Computed values

* Si (silicon), Cr interstitial, defect density 1e20 cm-3, +1 charge state, 5 unpaired spins, electron-phonon scattering not included: PBEsol (partly with r²SCAN force constants) + T-matrix and Boltzmann transport (remark: the same calculation in r2SCAN missed its lab check on dopants that give free carriers; leaves out scattering by the defect's spin or reorientation) ⟨τ_ph-def⁻¹⟩ at 1 THz (IFC perturbation only) 0.0075 ns⁻¹, ⟨τ_ph-def⁻¹⟩ at 1.5 THz (IFC perturbation only) 0.038 ns⁻¹, ⟨τ_ph-def⁻¹⟩ at 2 THz (IFC perturbation only) 0.14 ns⁻¹, ⟨τ_ph-def⁻¹⟩ at 3 THz (IFC perturbation only) 6.0 ns⁻¹, ⟨τ_ph-def⁻¹⟩ at 4 THz (IFC perturbation only) 40 ns⁻¹, ⟨τ_ph-def⁻¹⟩ at 6 THz (IFC perturbation only) 70 ns⁻¹
* MgO (magnesia), magnesium divacancy, charge -2, spin 1, about D2h symmetry: DD-PBE0 on HSE06 geometries spin population summed over all Mg atoms -0.01 electrons, spin population summed over all O atoms 2.01 electrons